According to HSE06, Zn4Si3GeO12 (space group P-1, #2) (at 7.5 GPa) has an atomic volume of 8 Å³ per atom.
At the PBEsol level, Na2AgTl3S6 (space group C2/m) (+2.25% biaxial strain in the (001) plane) shows an atomic volume of 22 Å³ per atom.
At the N12 level, Zr4HfC4O (space group I4/mmm, #139) shows an atomic volume of 12 Å³ per atom.
According to GFN1-xTB (tight binding), Ti6C3N2 (space group C2/m, #12) (-1% biaxial strain in the (010) plane) has an atomic volume of 10 Å³ per atom.